Relaxed structures from a DFT study of W substituting for Al at the Σ11 (113)[1-10] symmetric tilt grain boundary in L12 Al3Sc

They can include metastable forms and reference structures, such as a clean host or a free molecule. Learned potentials proposed many of the starting structures, and made any amorphous part.

A periodic cell (Al131Sc44W), relaxed in r2SCAN with the first 24 atoms held:
176
Lattice="11.5587 0 0 -2.8897 9.5839 0 0 0 27.6791" pbc="T T T"
Al 4.335 4.705 0
Al 10.114 4.705 0
Sc 1.445 4.833 0
Sc 7.224 4.833 0
Al 0.033 9.565 0
Al 2.856 9.565 0
Al 5.812 9.565 0
Al 8.636 9.565 0
Al -0.01 2.573 1.354
Al 2.9 2.573 1.354
Al 5.769 2.573 1.354
Al 8.679 2.573 1.354
Al 1.445 7.404 1.386
Al 7.224 7.404 1.386
Sc -1.445 7.397 1.471
Sc 4.335 7.397 1.471
Sc -1.445 7.397 26.208
Sc 4.335 7.397 26.208
Al -0.01 2.573 26.325
Al 2.9 2.573 26.325
Al 5.769 2.573 26.325
Al 8.679 2.573 26.325
Al 1.445 7.404 26.293
Al 7.224 7.404 26.293
Sc 4.329 0.412 2.622
Sc 10.11 0.412 2.612
Al 1.442 0.464 2.562
Al 7.219 0.468 2.562
Al 0.006 5.188 2.555
Al 2.878 5.191 2.558
Al 5.784 5.19 2.554
Al 8.659 5.189 2.556
Sc 1.441 3.041 3.841
Sc 7.219 3.05 3.841
Al 10.108 3.047 3.814
Al 4.329 3.052 3.808
Al -0.003 7.84 3.853
Al 2.883 7.843 3.853
Al 5.778 7.845 3.855
Al 8.663 7.844 3.853
Sc -1.451 5.657 5.045
Sc 4.33 5.662 5.047
Al 7.22 5.67 5.049
Al -0.008 0.871 5.069
Al 2.883 0.876 5.078
Al 5.767 0.878 5.078
Al 8.662 0.875 5.066
Al 1.441 5.663 5.053
Al -0.006 3.493 6.307
Al 2.891 3.483 6.311
Al 5.769 3.497 6.309
Al 8.664 3.498 6.318
Al -1.453 8.271 6.314
Sc 1.435 8.28 6.302
Al 4.321 8.272 6.326
Sc 7.216 8.277 6.31
Sc 1.426 1.308 7.53
Sc 7.228 1.307 7.521
Al 10.103 1.317 7.542
Al -0.007 6.099 7.534
Al 2.881 6.113 7.536
Al 5.789 6.093 7.537
Al 8.663 6.091 7.54
Al 4.356 1.316 7.622
Al 1.438 3.915 8.795
Sc 10.119 3.935 8.802
Sc 4.314 3.964 8.793
Al -0.013 8.714 8.761
Al 5.782 8.718 8.773
Al 8.666 8.717 8.766
Al 2.851 8.804 8.811
Al 7.188 3.869 8.854
Al 2.965 1.729 9.977
Al -0.001 1.753 9.987
W 5.764 1.76 9.996
Al 8.579 1.777 10.005
Al -1.447 6.55 10.027
Sc 1.435 6.545 9.997
Al 4.327 6.553 10.034
Sc 7.226 6.559 10.003
Al 5.818 4.335 11.222
Sc -1.461 9.184 11.216
Al 1.473 9.206 11.182
Sc 4.334 9.172 11.237
Al 0.003 4.412 11.284
Al 2.869 4.419 11.28
Al 8.673 4.421 11.287
Al 7.217 9.148 11.273
Al 7.201 2.209 12.34
Al 1.449 2.195 12.425
Sc 4.338 2.213 12.383
Sc 10.118 2.211 12.383
Al 0.002 7.046 12.473
Al 2.864 7.049 12.488
Al 5.782 7.006 12.477
Al 8.675 7.03 12.485
Al 0.039 0.028 13.84
Al 2.864 0.012 13.821
Al 8.646 0.038 13.834
Sc 1.454 4.768 13.833
Sc 7.24 4.77 13.836
Al -1.433 4.899 13.839
Al 4.35 4.911 13.826
Al 2.935 9.582 13.859
Al 1.464 2.185 15.203
Al 7.243 2.17 15.155
Al 0.003 7.022 15.182
Al 2.913 7.014 15.199
Al 5.782 7.028 15.182
Al 8.69 7.023 15.189
Sc 4.352 2.185 15.307
Sc 10.137 2.198 15.319
Al 0.025 4.402 16.388
Al 2.896 4.398 16.386
Al 5.802 4.395 16.382
Al 8.671 4.399 16.386
Al 1.462 9.125 16.399
Al 7.239 9.129 16.403
Sc -1.43 9.182 16.453
Sc 4.352 9.179 16.461
Al -1.434 6.544 17.646
Al 4.347 6.54 17.643
Al 0.021 1.748 17.692
Al 2.901 1.746 17.688
Al 5.799 1.749 17.683
Al 8.679 1.747 17.687
Sc 1.455 6.541 17.674
Sc 7.235 6.541 17.668
Al 1.457 3.925 18.888
Sc 4.347 3.93 18.873
Al 7.235 3.926 18.886
Sc 10.125 3.931 18.873
Al 0.011 8.713 18.905
Al 2.897 8.714 18.906
Al 5.792 8.712 18.907
Al 8.677 8.715 18.906
Sc 1.456 1.31 20.142
Al 4.345 1.317 20.148
Sc 7.234 1.31 20.141
Al 10.124 1.316 20.147
Al 0.007 6.096 20.141
Al 2.901 6.096 20.141
Al 5.788 6.096 20.141
Al 8.681 6.098 20.14
Al 0.006 3.495 21.37
Al 2.9 3.494 21.372
Al 5.785 3.493 21.37
Al 8.679 3.494 21.371
Al -1.438 8.274 21.363
Sc 1.452 8.28 21.371
Al 4.342 8.274 21.365
Sc 7.231 8.279 21.372
Al 0.009 0.876 22.608
Al 2.893 0.876 22.609
Al 5.789 0.874 22.608
Al 8.672 0.875 22.609
Sc -1.439 5.661 22.636
Al 1.451 5.667 22.627
Sc 4.34 5.66 22.636
Al 7.23 5.666 22.627
Sc 1.449 3.048 23.842
Sc 7.228 3.048 23.842
Al 0.007 7.845 23.825
Al 2.891 7.843 23.825
Al 5.785 7.844 23.826
Al 8.67 7.843 23.825
Al 4.338 3.05 23.868
Al 10.118 3.05 23.868
Sc 4.338 0.411 25.061
Sc 10.117 0.412 25.061
Al 1.448 0.467 25.12
Al 7.227 0.466 25.121
Al 0.01 5.189 25.124
Al 2.884 5.19 25.124
Al 5.789 5.189 25.124
Al 8.662 5.191 25.125

A slab (Al131Sc44W), relaxed in r2SCAN with the first 24 atoms held:
176
Lattice="11.5587 0 0 -2.8897 9.5839 0 0 0 39.16" pbc="T T F"
Sc -1.445 7.403 18.724
Sc 4.334 7.403 18.724
Al -0.007 2.579 18.839
Al 2.896 2.579 18.839
Al 5.773 2.579 18.839
Al 8.675 2.579 18.839
Al 1.444 7.412 18.81
Al 7.224 7.412 18.81
Al 4.334 4.71 20.189
Al 10.114 4.71 20.189
Sc 1.444 4.84 20.193
Sc 7.224 4.84 20.193
Al 0.034 9.574 20.193
Al 2.855 9.574 20.193
Al 5.814 9.574 20.193
Al 8.635 9.574 20.193
Al -0.008 2.581 21.546
Al 2.897 2.581 21.546
Al 5.772 2.581 21.546
Al 8.677 2.581 21.546
Al 1.444 7.412 21.581
Al 7.224 7.412 21.581
Sc -1.445 7.401 21.663
Sc 4.334 7.401 21.663
Sc 1.445 4.728 6.496
Sc 7.224 4.728 6.496
Al -1.444 4.983 6.55
Al 4.335 4.983 6.55
Al 0.081 9.555 6.59
Al 2.808 9.557 6.589
Al 5.86 9.555 6.59
Al 8.588 9.557 6.589
Al 1.444 2.104 7.559
Al 7.223 2.104 7.559
Al 0.025 6.992 7.623
Al 2.864 6.991 7.622
Al 5.804 6.991 7.623
Al 8.644 6.991 7.622
Sc 4.334 2.244 7.659
Sc 10.114 2.244 7.658
Al -0.001 4.364 8.935
Al 2.89 4.364 8.937
Al 5.778 4.364 8.935
Al 8.669 4.364 8.937
Sc -1.445 9.121 8.988
Sc 4.334 9.121 8.987
Al 1.445 9.154 8.992
Al 7.224 9.154 8.992
Al 2.877 1.758 10.149
Al 8.656 1.758 10.149
Al -1.445 6.513 10.123
Al 4.334 6.513 10.123
Al 0.012 1.758 10.15
Al 5.791 1.758 10.15
Sc 1.444 6.519 10.216
Sc 7.224 6.519 10.216
Al 1.444 3.927 11.432
Sc 4.334 3.928 11.419
Al 7.224 3.928 11.433
Sc 10.114 3.928 11.42
Al -0.006 8.705 11.428
Al 2.896 8.705 11.428
Al 5.774 8.705 11.428
Al 8.675 8.705 11.428
Sc 1.444 1.318 12.644
Al 4.334 1.313 12.64
Sc 7.224 1.318 12.644
Al 10.113 1.312 12.64
Al -0.006 6.099 12.666
Al 2.896 6.099 12.666
Al 5.773 6.099 12.666
Al 8.675 6.099 12.666
Al -0.004 3.491 13.893
Al 2.893 3.491 13.894
Al 5.775 3.491 13.894
Al 8.673 3.491 13.894
Al -1.445 8.283 13.896
Sc 1.444 8.287 13.885
Al 4.334 8.283 13.895
Sc 7.224 8.287 13.885
Al 0.001 0.883 15.119
Al 2.886 0.883 15.119
Al 5.78 0.883 15.119
Al 8.666 0.882 15.119
Al 1.445 5.669 15.14
Al 7.224 5.669 15.141
Sc -1.445 5.663 15.163
Sc 4.334 5.663 15.163
Al 0.002 7.851 16.343
Al 2.886 7.85 16.342
Al 5.781 7.85 16.343
Al 8.666 7.85 16.342
Sc 1.444 3.053 16.358
Al 4.334 3.052 16.385
Sc 7.224 3.052 16.358
Al 10.114 3.052 16.385
Sc 4.334 0.419 17.575
Sc 10.113 0.419 17.575
Al 1.445 0.47 17.632
Al 7.224 0.471 17.634
Al 0.009 5.196 17.64
Al 2.88 5.196 17.641
Al 5.789 5.196 17.64
Al 8.659 5.196 17.641
Al 0.01 5.196 22.746
Al 2.877 5.197 22.748
Al 5.787 5.197 22.745
Al 8.658 5.196 22.747
Sc 4.334 0.421 22.813
Sc 10.112 0.419 22.803
Al 1.444 0.468 22.754
Al 7.223 0.471 22.758
Sc 1.444 3.044 24.023
Al 10.111 3.049 24.011
Al 4.333 3.057 24.003
Sc 7.222 3.054 24.027
Al 0.002 7.849 24.047
Al 2.888 7.853 24.049
Al 8.666 7.855 24.048
Al 5.779 7.856 24.052
Sc -1.449 5.663 25.23
Al 1.443 5.671 25.224
Sc 4.335 5.67 25.237
Al 7.223 5.676 25.228
Al -0.003 0.875 25.261
Al 2.89 0.879 25.271
Al 5.775 0.885 25.28
Al 8.662 0.879 25.264
Al 0.002 3.493 26.488
Al 2.893 3.479 26.489
Al 5.787 3.5 26.49
Al 8.663 3.498 26.501
Al -1.449 8.277 26.513
Sc 1.442 8.289 26.5
Al 4.331 8.276 26.533
Sc 7.221 8.287 26.512
Sc 1.435 1.316 27.728
Al 10.113 1.321 27.728
Al 0.006 6.093 27.702
Al 2.881 6.095 27.704
Al 5.803 6.084 27.72
Al 8.661 6.09 27.725
Al 4.361 1.309 27.823
Sc 7.228 1.321 27.754
Sc 4.328 3.926 28.929
Sc 10.121 3.923 28.941
Al 1.443 3.888 29.025
Al -0.006 8.722 28.971
Al 5.8 8.731 29.004
Al 8.656 8.737 28.995
Al 2.859 8.798 29.032
Al 7.202 3.852 29.113
Sc 1.444 6.505 30.132
Al 4.323 6.552 30.147
Al 2.962 1.738 30.207
Al -0.004 1.763 30.208
Al 8.618 1.768 30.235
Sc 7.232 6.528 30.184
Al -1.437 6.552 30.151
W 5.754 1.733 30.264
Al 5.782 4.325 31.434
Al 1.453 9.157 31.385
Al -0.013 4.407 31.517
Al 2.906 4.389 31.518
Al 8.732 4.429 31.549
Sc -1.456 9.232 31.465
Sc 4.346 9.188 31.503
Al 7.231 9.104 31.596
Al 7.288 2.346 32.495
Al -0.018 7.042 32.548
Al 1.461 2.358 32.562
Al 5.663 6.833 32.569
Al 2.912 6.938 32.563
Al 8.785 6.984 32.568
Sc 4.357 2.117 32.652
Sc 10.152 2.155 32.67

A slab (Al131Sc44W), relaxed in r2SCAN with the first 24 atoms held:
176
Lattice="11.5587 0 0 -2.8897 9.5839 0 0 0 39.16" pbc="T T F"
Sc -1.445 7.403 18.724
Sc 4.334 7.403 18.724
Al -0.007 2.579 18.839
Al 2.896 2.579 18.839
Al 5.773 2.579 18.839
Al 8.675 2.579 18.839
Al 1.444 7.412 18.81
Al 7.224 7.412 18.81
Al 4.334 4.71 20.189
Al 10.114 4.71 20.189
Sc 1.444 4.84 20.193
Sc 7.224 4.84 20.193
Al 0.034 9.574 20.193
Al 2.855 9.574 20.193
Al 5.814 9.574 20.193
Al 8.635 9.574 20.193
Al -0.008 2.581 21.546
Al 2.897 2.581 21.546
Al 5.772 2.581 21.546
Al 8.677 2.581 21.546
Al 1.444 7.412 21.581
Al 7.224 7.412 21.581
Sc -1.445 7.401 21.663
Sc 4.334 7.401 21.663
Sc 1.446 4.729 6.497
Sc 7.225 4.729 6.497
Al -1.443 4.984 6.55
Al 4.336 4.984 6.55
Al 0.082 9.556 6.591
Al 2.809 9.558 6.59
Al 5.861 9.556 6.591
Al 8.589 9.558 6.59
Al 1.446 2.105 7.559
Al 7.225 2.105 7.56
Al 0.026 6.993 7.624
Al 2.866 6.992 7.623
Al 5.806 6.992 7.624
Al 8.645 6.992 7.623
Sc 4.336 2.245 7.659
Sc 10.115 2.245 7.659
Al 0 4.365 8.936
Al 2.891 4.365 8.938
Al 5.779 4.365 8.936
Al 8.671 4.365 8.938
Sc -1.444 9.122 8.988
Sc 4.335 9.122 8.988
Al 1.446 9.155 8.992
Al 7.225 9.155 8.992
Al 2.878 1.759 10.15
Al 8.658 1.759 10.15
Al -1.444 6.514 10.123
Al 4.335 6.514 10.123
Al 0.013 1.76 10.151
Al 5.792 1.76 10.151
Sc 1.446 6.52 10.217
Sc 7.225 6.52 10.217
Al 1.446 3.929 11.433
Sc 4.335 3.929 11.421
Al 7.225 3.929 11.433
Sc 10.115 3.929 11.42
Al -0.004 8.706 11.429
Al 2.897 8.706 11.429
Al 5.775 8.706 11.429
Al 8.676 8.706 11.429
Sc 1.446 1.319 12.645
Al 4.335 1.313 12.641
Sc 7.225 1.319 12.645
Al 10.115 1.314 12.64
Al -0.005 6.099 12.666
Al 2.896 6.1 12.666
Al 5.774 6.099 12.666
Al 8.676 6.1 12.666
Al -0.003 3.492 13.894
Al 2.894 3.492 13.894
Al 5.776 3.492 13.895
Al 8.674 3.492 13.894
Al -1.444 8.284 13.896
Sc 1.445 8.288 13.886
Al 4.335 8.284 13.896
Sc 7.224 8.288 13.885
Al 0.002 0.884 15.12
Al 2.888 0.883 15.12
Al 5.782 0.884 15.119
Al 8.667 0.883 15.119
Al 1.445 5.67 15.141
Al 7.225 5.67 15.141
Sc -1.444 5.664 15.164
Sc 4.335 5.664 15.164
Al 0.002 7.851 16.343
Al 2.887 7.85 16.343
Al 5.782 7.851 16.343
Al 8.666 7.851 16.343
Sc 1.445 3.053 16.357
Al 4.335 3.052 16.386
Sc 7.225 3.053 16.358
Al 10.114 3.053 16.386
Sc 4.334 0.419 17.575
Sc 10.113 0.419 17.576
Al 1.445 0.472 17.635
Al 7.224 0.471 17.634
Al 0.01 5.196 17.64
Al 2.879 5.196 17.642
Al 5.789 5.196 17.641
Al 8.659 5.197 17.641
Al 0.008 5.197 22.749
Al 2.878 5.199 22.743
Al 5.789 5.197 22.744
Al 8.659 5.198 22.75
Sc 4.333 0.421 22.807
Sc 10.115 0.419 22.805
Al 1.445 0.469 22.758
Al 7.224 0.472 22.754
Al 10.115 3.049 24.01
Sc 1.447 3.057 24.022
Al 4.334 3.053 24.01
Sc 7.222 3.055 24.024
Al -0.001 7.856 24.05
Al 2.887 7.853 24.049
Al 5.782 7.851 24.048
Al 8.669 7.855 24.049
Sc -1.444 5.666 25.237
Al 1.45 5.672 25.245
Sc 4.333 5.668 25.226
Al 7.219 5.672 25.244
Al 0.005 0.876 25.26
Al 2.886 0.879 25.264
Al 5.782 0.879 25.265
Al 8.666 0.877 25.263
Al -0.001 3.48 26.489
Al 2.881 3.507 26.495
Al 5.788 3.511 26.496
Al 8.671 3.484 26.488
Al -1.445 8.277 26.517
Sc 1.449 8.281 26.507
Al 4.335 8.277 26.525
Sc 7.221 8.282 26.506
Sc 1.446 1.313 27.735
Al 4.339 1.292 27.722
Sc 7.224 1.311 27.733
Al 10.109 1.298 27.728
Al 0.024 6.079 27.718
Al 8.646 6.079 27.715
Al 2.952 6.119 27.816
Al 5.718 6.12 27.814
Sc 4.336 3.877 28.938
Sc 10.113 3.894 28.937
Al 1.435 3.884 29.029
Al 7.237 3.885 29.027
Al 2.954 8.631 29.037
Al 5.717 8.638 29.036
Al 0.025 8.723 28.99
Al 8.646 8.726 28.991
Al 0 1.739 30.218
Al 2.882 1.742 30.23
Al 5.786 1.723 30.218
Al 8.671 1.721 30.206
Al -1.445 6.531 30.175
Sc 1.414 6.496 30.177
Sc 7.255 6.503 30.172
W 4.338 6.495 30.25
Al -0.026 4.363 31.541
Al 2.951 4.38 31.49
Al 5.714 4.395 31.488
Al 8.701 4.378 31.529
Sc -1.442 9.198 31.476
Al 1.425 9.063 31.579
Al 7.246 9.097 31.564
Sc 4.332 9.239 31.571
Al 1.459 2.387 32.6
Al 7.206 2.44 32.603
Al -0.062 6.92 32.605
Al 8.71 6.933 32.608
Al 2.957 6.968 32.581
Al 5.729 6.982 32.584
Sc 4.347 2.059 32.682
Sc 10.101 2.11 32.656

A slab (Al131Sc44W), relaxed in r2SCAN with the first 24 atoms held:
176
Lattice="11.5587 0 0 -2.8897 9.5839 0 0 0 39.16" pbc="T T F"
Sc -1.445 7.403 18.724
Sc 4.334 7.403 18.724
Al -0.007 2.579 18.839
Al 2.896 2.579 18.839
Al 5.773 2.579 18.839
Al 8.675 2.579 18.839
Al 1.444 7.412 18.81
Al 7.224 7.412 18.81
Al 4.334 4.71 20.189
Al 10.114 4.71 20.189
Sc 1.444 4.84 20.193
Sc 7.224 4.84 20.193
Al 0.034 9.574 20.193
Al 2.855 9.574 20.193
Al 5.814 9.574 20.193
Al 8.635 9.574 20.193
Al -0.008 2.581 21.546
Al 2.897 2.581 21.546
Al 5.772 2.581 21.546
Al 8.677 2.581 21.546
Al 1.444 7.412 21.581
Al 7.224 7.412 21.581
Sc -1.445 7.401 21.663
Sc 4.334 7.401 21.663
Sc 1.452 4.733 6.497
Sc 7.232 4.733 6.497
Al -1.437 4.987 6.551
Al 4.342 4.987 6.551
Al 0.087 9.56 6.592
Al 2.814 9.561 6.59
Al 5.868 9.559 6.591
Al 8.595 9.561 6.591
Al 1.451 2.108 7.56
Al 7.231 2.108 7.56
Al 0.032 6.996 7.624
Al 2.872 6.996 7.623
Al 5.812 6.996 7.624
Al 8.651 6.996 7.623
Sc 4.342 2.248 7.66
Sc 10.121 2.248 7.66
Al 0.006 4.368 8.937
Al 2.897 4.368 8.938
Al 5.785 4.368 8.937
Al 8.676 4.368 8.938
Sc -1.438 9.126 8.989
Sc 4.341 9.125 8.989
Al 1.451 9.158 8.993
Al 7.231 9.158 8.993
Al -1.439 6.516 10.124
Al 4.341 6.516 10.124
Al 0.018 1.762 10.152
Al 2.883 1.762 10.15
Al 5.797 1.762 10.151
Al 8.663 1.762 10.15
Sc 1.451 6.523 10.217
Sc 7.23 6.523 10.217
Al 1.45 3.931 11.434
Sc 4.34 3.931 11.421
Al 7.23 3.931 11.434
Sc 10.119 3.931 11.421
Al 0 8.708 11.43
Al 2.902 8.708 11.429
Al 5.779 8.708 11.429
Al 8.681 8.709 11.429
Sc 1.45 1.321 12.646
Al 4.339 1.315 12.641
Sc 7.229 1.321 12.646
Al 10.119 1.315 12.641
Al -0.001 6.101 12.666
Al 2.9 6.102 12.667
Al 5.778 6.101 12.666
Al 8.68 6.102 12.667
Al 0 3.494 13.894
Al 2.897 3.494 13.895
Al 5.78 3.494 13.894
Al 8.677 3.493 13.894
Al -1.441 8.286 13.896
Sc 1.449 8.29 13.886
Al 4.338 8.285 13.896
Sc 7.228 8.29 13.886
Al 0.005 0.885 15.12
Al 2.89 0.884 15.12
Al 5.784 0.885 15.12
Al 8.67 0.884 15.12
Al 1.448 5.671 15.141
Al 7.227 5.671 15.141
Sc -1.442 5.665 15.163
Sc 4.338 5.664 15.163
Al 0.004 7.851 16.343
Al 2.889 7.852 16.343
Al 5.783 7.851 16.343
Al 8.668 7.851 16.343
Sc 1.447 3.054 16.358
Al 4.337 3.054 16.386
Sc 7.226 3.054 16.358
Al 10.116 3.053 16.385
Sc 4.335 0.419 17.575
Sc 10.115 0.42 17.575
Al 1.446 0.471 17.634
Al 7.226 0.471 17.634
Al 0.011 5.197 17.64
Al 2.881 5.197 17.641
Al 5.79 5.197 17.641
Al 8.66 5.197 17.641
Al 0.011 5.199 22.748
Al 2.879 5.199 22.749
Al 5.789 5.198 22.748
Al 8.659 5.198 22.746
Sc 4.335 0.42 22.805
Sc 10.114 0.42 22.803
Al 1.446 0.47 22.753
Al 7.223 0.471 22.755
Sc 1.447 3.053 24.022
Al 4.335 3.053 24.013
Sc 7.223 3.055 24.022
Al 10.115 3.055 24.006
Al 5.779 7.856 24.047
Al 8.669 7.855 24.046
Al 0.006 7.855 24.051
Al 2.885 7.855 24.052
Sc -1.445 5.673 25.235
Al 1.447 5.673 25.241
Sc 4.336 5.675 25.238
Al 7.224 5.673 25.227
Al 0.005 0.883 25.259
Al 2.891 0.883 25.262
Al 5.779 0.884 25.263
Al 8.667 0.884 25.26
Al 0.005 3.491 26.49
Al 2.893 3.494 26.498
Al 5.781 3.496 26.5
Al 8.662 3.494 26.492
Al -1.443 8.28 26.528
Sc 1.446 8.296 26.518
Al 4.336 8.278 26.535
Sc 7.225 8.288 26.487
Sc 1.453 1.316 27.729
Al 4.336 1.319 27.735
Sc 7.22 1.317 27.731
Al 10.115 1.315 27.715
Al 0.014 6.087 27.724
Al 2.879 6.087 27.731
Al 5.779 6.104 27.724
Al 8.671 6.104 27.716
Sc 10.111 3.913 28.929
Al 1.438 3.873 29.049
Sc 4.34 3.914 28.972
Al 0.005 8.72 29.017
Al 2.887 8.725 29.024
Al 5.829 8.757 29.036
Al 8.621 8.752 29.032
Al 7.236 3.869 29.052
Al -0.062 1.656 30.227
Al 2.876 1.743 30.228
Al 8.737 1.668 30.222
Al 5.795 1.759 30.227
Al -1.449 6.51 30.17
Sc 1.438 6.475 30.191
Al 4.34 6.538 30.174
Sc 7.23 6.484 30.162
W 7.223 9.013 31.404
Al -0.024 4.274 31.528
Sc -1.446 9.19 31.542
Sc 4.339 9.234 31.545
Al 2.891 4.343 31.556
Al 5.733 4.424 31.625
Al 8.733 4.359 31.583
Al 1.445 9.033 31.597
Al 1.465 2.323 32.618
Al 7.204 2.38 32.607
Al -0.14 6.832 32.576
Al 3.018 6.89 32.575
Al 8.659 7.038 32.556
Al 5.782 7.071 32.56
Sc 10.111 1.864 32.71
Sc 4.341 2.094 32.666

A slab (Al131Sc44W), relaxed in r2SCAN with the first 24 atoms held:
176
Lattice="11.5587 0 0 -2.8897 9.5839 0 0 0 39.16" pbc="T T F"
Sc -1.445 7.403 18.724
Sc 4.334 7.403 18.724
Al -0.007 2.579 18.839
Al 2.896 2.579 18.839
Al 5.773 2.579 18.839
Al 8.675 2.579 18.839
Al 1.444 7.412 18.81
Al 7.224 7.412 18.81
Al 4.334 4.71 20.189
Al 10.114 4.71 20.189
Sc 1.444 4.84 20.193
Sc 7.224 4.84 20.193
Al 0.034 9.574 20.193
Al 2.855 9.574 20.193
Al 5.814 9.574 20.193
Al 8.635 9.574 20.193
Al -0.008 2.581 21.546
Al 2.897 2.581 21.546
Al 5.772 2.581 21.546
Al 8.677 2.581 21.546
Al 1.444 7.412 21.581
Al 7.224 7.412 21.581
Sc -1.445 7.401 21.663
Sc 4.334 7.401 21.663
Al 8.669 0.25 6.446
Al 5.743 0.321 6.48
Al -1.451 4.902 6.476
Al 3.093 0.061 6.621
Sc 1.683 4.812 6.625
Sc 6.961 4.801 6.628
Al 8.471 9.56 6.599
Al 2.641 7.382 7.239
Al 6.013 7.35 7.271
Al 1.421 2.095 7.554
Al -0.067 6.996 7.553
Al 8.727 6.979 7.558
Al 7.267 2.144 7.696
Sc 10.137 2.276 7.682
Sc 4.325 2.498 7.713
W 4.315 5.561 7.964
Al -0.064 4.409 8.91
Al 8.723 4.397 8.912
Sc 4.342 9.002 8.923
Sc -1.457 9.132 8.953
Al 1.466 9.228 8.965
Al 7.207 9.215 8.989
Al 2.6 4.123 9.122
Al 6.043 4.148 9.133
Al -1.443 6.538 10.13
Sc 1.502 6.522 10.078
Sc 7.171 6.518 10.094
Al 2.885 1.687 10.183
Al 5.809 1.682 10.184
Al 8.654 1.747 10.166
Al 0.023 1.771 10.152
Al 4.334 6.561 10.325
Sc 4.332 3.911 11.384
Sc 10.111 3.922 11.431
Al 0.001 8.686 11.403
Al 2.894 8.701 11.418
Al 5.775 8.707 11.418
Al 8.665 8.696 11.403
Al 1.411 3.936 11.498
Al 7.255 3.929 11.496
Al 10.116 1.303 12.641
Al 0.002 6.107 12.635
Al 8.668 6.11 12.637
Sc 1.437 1.299 12.656
Al 4.335 1.303 12.65
Sc 7.233 1.306 12.675
Al 2.882 6.097 12.657
Al 5.784 6.099 12.66
Al -0.009 3.49 13.903
Al 2.895 3.49 13.89
Al 5.772 3.492 13.893
Al 8.677 3.493 13.906
Al -1.446 8.276 13.882
Sc 1.439 8.286 13.882
Al 4.335 8.271 13.886
Sc 7.228 8.286 13.886
Al 0.001 0.877 15.124
Al 2.885 0.876 15.122
Al 5.781 0.876 15.125
Al 8.669 0.877 15.127
Al 1.442 5.667 15.137
Al 7.226 5.668 15.14
Sc -1.445 5.666 15.153
Sc 4.333 5.662 15.164
Al 0.001 7.848 16.342
Al 2.886 7.846 16.342
Al 5.782 7.847 16.343
Al 8.666 7.848 16.343
Sc 1.446 3.053 16.354
Al 4.334 3.053 16.388
Sc 7.222 3.053 16.356
Al 10.114 3.055 16.395
Sc 4.334 0.418 17.575
Sc 10.113 0.416 17.58
Al 1.445 0.469 17.633
Al 7.224 0.47 17.637
Al 0.009 5.197 17.639
Al 2.88 5.196 17.642
Al 5.789 5.196 17.642
Al 8.659 5.197 17.64
Al 0.01 5.197 22.746
Al 2.879 5.197 22.745
Al 5.79 5.197 22.746
Al 8.659 5.197 22.745
Sc 4.336 0.42 22.806
Sc 10.114 0.42 22.805
Al 1.446 0.471 22.753
Al 7.225 0.47 22.754
Sc 1.445 3.052 24.02
Al 4.335 3.053 24.006
Sc 7.225 3.052 24.02
Al 10.115 3.054 24.007
Al 2.889 7.854 24.05
Al 8.668 7.854 24.05
Al 0.002 7.855 24.05
Al 5.781 7.854 24.05
Sc -1.444 5.668 25.231
Al 1.445 5.674 25.229
Sc 4.335 5.668 25.231
Al 7.225 5.674 25.229
Al 0.004 0.88 25.263
Al 2.887 0.88 25.263
Al 5.784 0.88 25.263
Al 8.666 0.88 25.263
Al 0.005 3.494 26.49
Al 2.886 3.494 26.49
Al 5.785 3.494 26.49
Al 8.665 3.494 26.49
Al -1.444 8.279 26.522
Sc 1.445 8.291 26.511
Al 4.335 8.279 26.522
Sc 7.224 8.291 26.511
Sc 1.445 1.319 27.739
Al 4.335 1.32 27.718
Sc 7.224 1.318 27.739
Al 10.114 1.32 27.719
Al 0.008 6.089 27.718
Al 2.883 6.089 27.717
Al 5.787 6.09 27.717
Al 8.663 6.089 27.717
Sc 4.334 3.908 28.937
Sc 10.113 3.908 28.937
Al 1.445 3.903 29.03
Al 7.224 3.903 29.03
Al 0.013 8.73 29.002
Al 2.877 8.73 29.003
Al 5.792 8.73 29.002
Al 8.656 8.73 29.003
Al -0.001 1.754 30.217
Al 2.889 1.754 30.219
Al 5.779 1.754 30.217
Al 8.669 1.754 30.218
Al -1.445 6.542 30.156
Sc 1.445 6.51 30.167
Al 4.335 6.541 30.157
Sc 7.224 6.51 30.168
Al -0.025 4.38 31.531
Al 2.913 4.381 31.53
Al 5.754 4.381 31.531
Al 8.693 4.381 31.53
Sc -1.445 9.216 31.492
Sc 4.334 9.216 31.491
Al 1.445 9.075 31.599
Al 7.224 9.075 31.599
Al 1.444 2.37 32.603
Al 7.224 2.371 32.602
Al -0.083 6.944 32.562
Al 2.973 6.943 32.56
Al 5.696 6.944 32.563
Al 8.752 6.944 32.56
Sc 4.333 2.117 32.659
Sc 10.112 2.117 32.659
